DFT-PBEsol run on KTlTeSe4 [Cm, no. 8] finished: frequency of the lowest Γ-point optical mode (negative values denote imaginary frequencies) = 35.52 1/cm
SevenNet-0 (machine-learned potential) run on SrSbAsO6 [P312, no. 149] finished: frequency of the lowest Γ-point optical mode (negative values denote imaginary frequencies) = 117.5 1/cm
r²SCAN+D4 run on Cs2Cd2F4BrCl [I4mm, no. 107] finished: frequency of the lowest Γ-point optical mode (negative values denote imaginary frequencies) = 48.98 1/cm, average ε∞ = 2.509, directionally averaged long-wavelength refractive index = 1.584, linear birefringence (e-ray index minus o-ray index) = 0.050
DFT-r2SCAN run on gallium oxide GaO [Imm2, no. 44], +0.5% axial strain in the [010] direction finished: frequency of the lowest Γ-point optical mode (negative values denote imaginary frequencies) = 138.3 1/cm, average ε∞ = 4.108, directionally averaged long-wavelength refractive index = 2.027
PET-MAD-S 1.6 (machine-learned potential) run on In4GaSb3As2 [R3m, no. 160] finished: frequency of the lowest Γ-point optical mode (negative values denote imaginary frequencies) = 26.89 1/cm
DFT-r2SCAN run on NiAlGe [F-43m], at 8 GPa finished: frequency of the lowest Γ-point optical mode (negative values denote imaginary frequencies) = 236.3 1/cm
DFT-PBEsol run on Cd5MgSe4Te2 [P3m1] finished: frequency of the lowest Γ-point optical mode (negative values denote imaginary frequencies) = 19.64 1/cm, directionally averaged lattice thermal conductivity κL at 300 K = 3.090 W/m-K, lattice thermal conductivity perpendicular to the c axis at 300 K = 3.541 W/m-K, isotropic average of the lattice thermal conductivity tensor at 300 K in the absence of isotopic disorder = 3.146 W/m-K
PET-OMat-S (machine-learned potential) run on Fe-Co-Zn compound Fe2CoZn [P4mm, no. 99] (remark: doubtful: it relaxed to a cell whose proportions differ from the given one's by over 8%) finished: frequency of the lowest Γ-point optical mode (negative values denote imaginary frequencies) = 169.2 1/cm
DFT-PBEsol run on vanadium germanide V7Ge [Pm-3, no. 200] finished: frequency of the lowest Γ-point optical mode (negative values denote imaginary frequencies) = 147.8 1/cm, dimensionless electron–phonon coupling λel-ph = 0.691, mean free path le of conduction electrons at 300 K = 1.560 nm
DFT-r2SCAN run on Cu2ZnGeTe3S [Cm], +2.4% uniaxial strain along [010] finished: frequency of the lowest Γ-point optical mode (negative values denote imaginary frequencies) = 59.98 1/cm
GFN1-xTB (tight binding) run on Al4NPAs2 [Pm, no. 6], at the lattice parameters of Ga4NPAs2 finished: frequency of the lowest Γ-point optical mode (negative values denote imaginary frequencies) = 62.46 1/cm
DFT-PBEsol run on silver cadmium scandium selenide AgCdScSe3 [Cm, no. 8] finished: frequency of the lowest Γ-point optical mode (negative values denote imaginary frequencies) = 27.57 1/cm
DFT-r2SCAN run on Ga2B2NAs3 [Cm, no. 8] finished: frequency of the lowest Γ-point optical mode (negative values denote imaginary frequencies) = -581.9 1/cm
DFT-PBEsol run on beryllium zinc sulfide BeZnS2 [P3m1, no. 156] finished: frequency of the lowest Γ-point optical mode (negative values denote imaginary frequencies) = 108.4 1/cm, average ε∞ = 5.705, directionally averaged long-wavelength refractive index = 2.389
DFT-r2SCAN run on La2CoRh2Ni [C2/m], +0.8% uniaxial strain along [010] finished: frequency of the lowest Γ-point optical mode (negative values denote imaginary frequencies) = 84.24 1/cm
WC run on technetium silver fluoride TcAgF6 [R-3, no. 148] finished: frequency of the lowest Γ-point optical mode (negative values denote imaginary frequencies) = 94.15 1/cm